Calculated properties

* Th2NAsO (P2/m): SevenNet-l3i5 (machine-learned potential) bulk modulus 125 GPa